DFT results

compound & symmetry & experiment & theory & result \\
\hline
BaMg2Pb2 & P4/nmm & density 6.5 g/cm³ (CaBe2Ge2 type, measured density) & r2SCAN & shear modulus 20.0 GPa; Young's modulus 50.7 GPa; Poisson's ratio σ 0.27; ρ$_{calc}$ 6.52 g/cm³; bulk modulus under hydrostatic loading 36.4 GPa; universal elastic anisotropy index 0.05 \\
Ni$_2$Pt$_8$Zn & C2/m & - & r2SCAN & V/N 14.4 Å³ per atom \\